Simulation summary

6H-BaRuO₃, Rb at the Ba position (site 1 of 2), 1 out of 6; r2SCAN; density of states within about 0.4 eV of the Fermi level 0.651 states/eV per atom
PtAg₂Cu₃ [No. 47], Cd at the Ag position, 1 out of 12; HSE06; density of states within about 0.4 eV of the Fermi level 0.247 states/eV per atom
TaSn₃Se₈ [No. 164], neutral Se-on-Sn antisite defect (site 1 of 2), supercell of 36 atoms; HLE17; density of states within about 0.4 eV of the Fermi level 0.235 states/eV per atom
Ti₂Rh [No. 139], Ta at the Ti position, 1 out of 18; HSE06; density of states within about 0.4 eV of the Fermi level 0.342 states/eV per atom
NbIr₇ [No. 225], neutral Ir-site vacancy (next to 12 Ir), supercell of 32 atoms; r2SCAN; density of states within about 0.4 eV of the Fermi level 0.722 states/eV per atom
BaCu₄P₂ [No. 166], Cd at the Cu position (6-fold site), 1 out of 16; r2SCAN; density of states within about 0.4 eV of the Fermi level 0.221 states/eV per atom
Mn₃Co₄Si [No. 139]; LDA; density of states within about 0.4 eV of the Fermi level 0.730 states/eV per atom; spin polarisation near the Fermi level 57.79 %; largest spin moment on one atom 2.770 μB
HfZr₃Sb₂P₂ [No. 156], Se at the P position (next to 3 Hf and 3 Zr), 1 out of 8; TM; density of states within about 0.4 eV of the Fermi level 0.272 states/eV per atom
Au₅Ag [No. 187], Ga at the Au position (site 3 of 3), 20% Ga doping; HSE12s; density of states within about 0.4 eV of the Fermi level 0.232 states/eV per atom
Ag₃CuIn₃ [No. 194]; r2SCAN (remark: doubtful); density of states within about 0.4 eV of the Fermi level 0.315 states/eV per atom
ZrTi₃N₄ [No. 65]; LDA; density of states within about 0.4 eV of the Fermi level 0.391 states/eV per atom
IrCoZn6 [Pmm2], Mg substituting for Zn (site 1 of 4), 1 in 24; BEEF-vdW; density of states within about 0.4 eV of the Fermi level 0.441 states/eV per atom
VCo3 [Pm-3m], Mo substituting for V, 1 in 8; PBEsol; density of states within about 0.4 eV of the Fermi level 0.977 states/eV per atom
LaCuGa [No. 157]; r2SCAN+SOC; density of states within about 0.4 eV of the Fermi level 0.539 states/eV per atom
Hf₂Mo₂C₃ [No. 2]; r2SCAN+SOC; density of states within about 0.4 eV of the Fermi level 0.389 states/eV per atom
MgSn2 [R32], Zn substituting for Mg, 1 in 8; PBEsol (remark: doubtful); density of states within about 0.4 eV of the Fermi level 0.435 states/eV per atom
Ta9Ni2S6 [P-62m], Se substituting for S (4-fold site), 5.56% Se; PBEsol; density of states within about 0.4 eV of the Fermi level 0.459 states/eV per atom
V₂MoSi [No. 131], Cr at the vanadium position, 1 out of 16; HSE12s (remark: doubtful: the average over energy may be far from the value at the Fermi level itself, and can even change the other way); density of states within about 0.4 eV of the Fermi level 0.365 states/eV per atom
Hf₄GaGeC₂ [No. 187]; HSE06; density of states within about 0.4 eV of the Fermi level 0.265 states/eV per atom
La₂RuN₃ [No. 71], C at the N position (next to 2 Ru), 1 out of 15; r2SCAN; density of states within about 0.4 eV of the Fermi level 0.604 states/eV per atom
HfRh₂Al₅ [No. 139], neutral native Al interstitial, supercell of 40 atoms; LAK; density of states within about 0.4 eV of the Fermi level 0.302 states/eV per atom
Ti5In6 [Immm], neutral Ti vacancy (site 3 of 3), 33-atom cell; LDA; density of states within about 0.4 eV of the Fermi level 0.946 states/eV per atom
Ru8GeSi7 [P4/mmm], neutral Si vacancy (site 3 of 5), 32-atom cell; PBEsol; density of states within about 0.4 eV of the Fermi level 0.297 states/eV per atom
Y3AlN [Pm-3m], Zn substituting for Al, 1 in 7; r2SCAN+rVV10; density of states within about 0.4 eV of the Fermi level 0.361 states/eV per atom